DFT results

V7Ge (I4/mmm, tetragonal), neutral vacancy on the vanadium sublattice (site 1 of 3), 32 atoms per supercell by HSE06 -> density of states within about 0.4 eV of the Fermi level 0.763 states/eV per atom
Pt7Cu5 (C2), Ni substituting for Pt (site 3 of 5), 1 in 21 by PBEsol -> substitution energy 0.10 eV
CaZnIn5 (P4/mmm, tetragonal), Ga substituting for In (12-fold site), substituted fraction x = 1/20 by r²SCAN -> lattice constant a 4.777 Å, lattice constant c 7.541 Å, mean distance from the doped site to its 12 nearest neighbours 3.254 Å, change in volume per atom -1.269 %
orthorhombic perovskite ZnGeO3, Ag substituting for Zn, substituted fraction x = 1/8 by PBEsol -> computed widest gap near the Fermi level 0.719 eV, computed gap between filled and empty levels 0.308 eV
RuCo2PtSi2 (P4mm, tetragonal) by r²SCAN -> computed band gap 0.00 eV
BaSnS3 (Pm-3m, cubic) by HSE06 -> density of states within about 0.4 eV of the Fermi level 0.331 states/eV per atom
BeAl2SiN4 (I-42m), Sn substituting for Al, 1 in 16 by HSE06 (remark: doubtful: it includes the strain energy of another functional's geometry) -> substitution energy 6.56 eV
Hf4C2AsTe (P-6m2, hexagonal), (11-20) surface plane, d_slab = 8.6 Å by rev-vdW-DF2 (remark: doubtful: it includes the strain energy of another functional's geometry) -> surface energy 2.07 J/m2